First-principles data

Q: What does rev-vdW-DF2 give for NbIr (space group Pmma) (remark: doubtful: it includes the strain energy of another functional's geometry)?
A: The ΔE_f is -0.51 eV/atom.